At the GGA-PBEsol level, Au4Pb in I4/m, No. 87 (remark: without LO-TO splitting) shows a top zone-centre optical mode of 153 1/cm.
According to rSCAN, Co3Ni in P-6m2 (-0.5% biaxial strain in the (0001) plane) has a mean atomic volume of 10.5 Å³ per atom.